Crystal; System; Theory; Remark; Result
Y,Ti-codoped polar orthorhombic (Pca2_1) HfO2 with Y on 6.25% and Ti on 3.12% of the cation sites and compensating vacancies on 1.56% of the O sites; zero external stress, one special quasi-random Hf29Y2TiO63 cell, domain-wall-free switching with interchange of the spacer and polar layers; HSE06 on r²SCAN+rVV10 geometries; "not checked against measurements; may be too low, as this method's own top may lie elsewhere; another path to the same state is lower"; switching barrier 45.5 meV per formula unit
wurtzite Al0.67Sc0.33N containing 12.5 at.% lanthanum relative to total cations; zero stress, one Al26Sc16La6N48 SQS supercell, best unconstrained minimum-energy path found for switching 48 f.u.; GGA-PBEsol; not checked against measurements; switching barrier 37.5 meV per formula unit
wurtzite GaN alloyed with Li and Zr at 4.17% and 8.33% of the cation sites, respectively; 0 GPa, one Ga42Zr4Li2N48 quasirandom supercell, spatially uniform +P to −P switching through P6_3/mmc; r²SCAN+rVV10; not checked against measurements; "switching barrier 364.3 meV per formula unit; energy of the reversed state relative to the start, with the dopants left in place -0.3 meV per formula unit; spontaneous polarization (half the charge switched along c) 128.8 μC/cm²"
polar orthorhombic (Pca21) ZrO2 with Ni on 3.12% of the cation sites and compensating vacancies on 1.56% of the O sites; stress-free, one quasi-random Zr31NiO63 cell, uniform polarization reversal through the tetragonal structure; GGA-PBEsol; "not checked against measurements; probably an upper bound"; switching barrier 39.0 meV per formula unit